Formula  Space group  Theory  NN Mo–Ru separation [angstrom]  NN W–Rh separation [angstrom]
WMoRuRh  Pmmm  DFT (r2SCAN)  2.73  2.73